crystal; system; functional; remark; standard Gibbs free energy change at 25 °C [kJ mol⁻¹]
the aqueous conversion of [Ni(C4H4O6)(H2O)5] (octahedral, triplet, ligand bound by 1 carboxyl O, protonated at alcohol O ×2) to [Ni(C4H4O6)(H2O)3] (octahedral, triplet, ligand bound by 1 alcohol OH and 2 carboxyl O, protonated at alcohol O and coordinated alcohol O); "balanced by liquid water; ligand, in any protonation state: L-tartrate"; r²SCAN-D4/SMD//B3LYP-D4 with no outer waters; not checked against measurements; -2.1
aqueous conversion of [Ba(C3H2O4)(H2O)6] (distorted dodecahedral, singlet, ligand bound by 2 carboxyl O) to [Ba(C3H2O4)(H2O)7] (square antiprismatic, singlet, ligand bound by 1 carboxyl O); "balanced by liquid water; ligand, in any protonation state: malonate"; LC-ωPBE-D3(BJ)/SMD//B3LYP-D4 with no outer waters; not checked against measurements; 8.7